Na2CN2 (C2/m); r2SCAN meta-GGA; calculated bandgap: 3.7 eV